Calculations on the zinc-blende ZnTe(110)/pyrochlore La₂Zr₂O₇(110) interface with r2SCAN+rVV10 with HSE06 band edges yield a valence offset (film less substrate) of 2.58 eV and a conduction offset (film less substrate) of -0.932 eV.

Calculations on the trigonal Se(101̄0)/cubic Si(110) interface, fit 2 with r2SCAN+rVV10 with HSE06 band edges yield a valence offset (film less substrate) of 0.0179 eV and a conduction offset (film less substrate) of 0.477 eV.